Simulation summary

Within r²SCAN, intermetallic ZrPd2Ga [#225] is found to have a density of states N(E) averaged over approximately EF ± 0.2 eV of 0.638 states/eV per atom and a ⟨vF⟩ of 4.061 10⁵ m/s. intermetallic TaMn [#221] was studied in DFT-LDA, where its density of states N(E) averaged over approximately EF ± 0.2 eV equals 0.279 states/eV per atom and its ⟨vF⟩ equals 6.537 10⁵ m/s. Within r2SCAN+D3(BJ), Pd3Ag [I4/mmm] is found to have a density of states N(E) averaged over approximately EF ± 0.2 eV of 1.269 states/eV per atom, a ⟨vF⟩ of 2.575 10⁵ m/s, a ħω_p (directional average) of 4.966 eV, a Drude plasma frequency for light polarized in the basal plane of 5.372 eV, a mean ρ0 × λ over crystal directions of 8.235 10⁻¹⁶ Ω m² and a bulk resistivity × MFP, basal plane of 7.562 10⁻¹⁶ Ω m². Within TM, calcium iridium aluminum silicide (Ca2Ir2AlSi) [#99] is found to have a density of states N(E) averaged over approximately EF ± 0.2 eV of 0.464 states/eV per atom. Within GGA-PBEsol, HfCuSn [P4/nmm] is found to have a density of states N(E) averaged over approximately EF ± 0.2 eV of 0.405 states/eV per atom, a Hill-averaged shear modulus GH of 44.81 GPa, a Hill-averaged Young's modulus of 120.5 GPa, a C11 of 177.8 GPa, a C12 of 95.97 GPa and a C13 of 110.4 GPa. Within HSE12, intermetallic Mo2Co3Pt [#187] is found to have a density of states N(E) averaged over approximately EF ± 0.2 eV of 0.492 states/eV per atom, a spin polarization near the Fermi level of -18.73 % and a highest spin moment of any atom of 2.377 μB. Within HSE, intermetallic TaNb2Mo5 [#139] (at the lattice parameters of TaW2Mo5) is found to have a density of states N(E) averaged over approximately EF ± 0.2 eV of 0.382 states/eV per atom. intermetallic Nb2MoZn [#123] was studied in BEEF-vdW, where its density of states N(E) averaged over approximately EF ± 0.2 eV equals 0.530 states/eV per atom. Within optB88-vdW, V3Mo5 [P4/mmm] (at 12 GPa) (remark: doubtful: the average over energy may be far from the value at the Fermi level itself, and can even change the other way) is found to have a density of states N(E) averaged over approximately EF ± 0.2 eV of 0.549 states/eV per atom. Within HSE, Ti [#191] (+2.4% strain along the [1-100] axis, no transverse cell relaxation) (remark: doubtful: the average over energy may be far from the value at the Fermi level itself, and can even change the other way) is found to have a density of states N(E) averaged over approximately EF ± 0.2 eV of 0.382 states/eV per atom. molybdenum silicide (Mo2Si) [#139] was studied in HSE, where its density of states N(E) averaged over approximately EF ± 0.2 eV equals 0.473 states/eV per atom and its ⟨vF⟩ equals 5.290 10⁵ m/s. rock-salt ScS [Fm-3m] (+1.2% uniaxial strain along [110]) was studied in r²SCAN, where its density of states N(E) averaged over approximately EF ± 0.2 eV equals 0.518 states/eV per atom, its ⟨vF⟩ equals 7.407 10⁵ m/s, its E_strain equals 1.055 meV per atom and its uniaxial normal stress (compression negative) equals 1.523 GPa. Within WC, HfTe [P-6m2] (at 2 GPa) is found to have a density of states N(E) averaged over approximately EF ± 0.2 eV of 0.128 states/eV per atom. Within r2SCAN+SOC, InGaAsSb [#156] is found to have a density of states N(E) averaged over approximately EF ± 0.2 eV of 0.060 states/eV per atom. intermetallic MnCo2Ga3 [#123] (-3.6% (110) biaxial strain) was studied in DFT-LDA, where its density of states N(E) averaged over approximately EF ± 0.2 eV equals 0.467 states/eV per atom, its spin polarization near the Fermi level equals -8.40 % and its highest spin moment of any atom equals 2.186 μB. Within WC, OsPt4 [I4/m] is found to have a density of states N(E) averaged over approximately EF ± 0.2 eV of 1.002 states/eV per atom. Si2CGe [#42] (-0.8% uniaxial strain parallel to [001]) was studied in DFT-LDA, where its density of states N(E) averaged over approximately EF ± 0.2 eV equals 0.059 states/eV per atom. intermetallic HfCo5 [#65] was studied in PBEsol+SOC, where its density of states N(E) averaged over approximately EF ± 0.2 eV equals 0.926 states/eV per atom, its highest spin moment of any atom equals 1.383 μB and its maximum on-site orbital magnetic moment (absolute value) equals 0.064 μB. Within TPSS, magnesium platinum silicide (MgPt2Si) [#139] (at the lattice parameters of MgPt2Ga) is found to have a density of states N(E) averaged over approximately EF ± 0.2 eV of 0.708 states/eV per atom and a ⟨vF⟩ of 4.114 10⁵ m/s. Ti2GeN [#166] was studied in r²SCAN, where its density of states N(E) averaged over approximately EF ± 0.2 eV equals 0.614 states/eV per atom and its ⟨vF⟩ equals 4.159 10⁵ m/s. Ba2ZnSi [R3m] (on the lattice of Ba2AuSi) was studied in r2SCAN+SOC, where its density of states N(E) averaged over approximately EF ± 0.2 eV equals 0.690 states/eV per atom and its ⟨vF⟩ equals 2.404 10⁵ m/s. Ni3Sn [P63/mmc] was studied in WC, where its density of states N(E) averaged over approximately EF ± 0.2 eV equals 0.594 states/eV per atom. Within HSE, intermetallic NbMoRuPt [#40] is found to have a density of states N(E) averaged over approximately EF ± 0.2 eV of 0.737 states/eV per atom. Within DFT-LDA, titanium vanadium germanide (TiVGe) [#129] is found to have a density of states N(E) averaged over approximately EF ± 0.2 eV of 0.564 states/eV per atom. intermetallic CaRh2TlPb [#107] (5 GPa) was studied in optB86b-vdW, where its density of states N(E) averaged over approximately EF ± 0.2 eV equals 0.432 states/eV per atom. Within DFT-LDA, molybdenum phosphide (MoP2) [#36] (shear strain of +4.5% between the [001] and [010] directions) is found to have a density of states N(E) averaged over approximately EF ± 0.2 eV of 0.179 states/eV per atom, an E_strain of 14.67 meV per atom and a shearing stress (τ) of 7.282 GPa. scandium zirconium nitride (ScZrN) [#187] was studied in AM05, where its density of states N(E) averaged over approximately EF ± 0.2 eV equals 0.368 states/eV per atom. Within r²SCAN, SrPdCu4 [F-43m] is found to have a density of states N(E) averaged over approximately EF ± 0.2 eV of 0.214 states/eV per atom. intermetallic HfSn2 [#140] was studied in r²SCAN, where its density of states N(E) averaged over approximately EF ± 0.2 eV equals 0.452 states/eV per atom. Ta3W2Co [P4/mmm] was studied in GGA-PBEsol, where its density of states N(E) averaged over approximately EF ± 0.2 eV equals 0.844 states/eV per atom, its Hill-averaged shear modulus GH equals 80.66 GPa, its Hill-averaged Young's modulus equals 218.8 GPa, its C11 equals 376.6 GPa, its C12 equals 217.4 GPa and its C13 equals 173.0 GPa. Within r2SCAN+rVV10, TaNbSi2C4 [#156] (-3% (10-10) biaxial strain) (remark: doubtful) is found to have a density of states N(E) averaged over approximately EF ± 0.2 eV of 0.313 states/eV per atom. ordered Hf0.5Zr0.5Zn [#225] was studied in vdW-DF-cx, where its density of states N(E) averaged over approximately EF ± 0.2 eV equals 0.255 states/eV per atom and its ⟨vF⟩ equals 3.927 10⁵ m/s.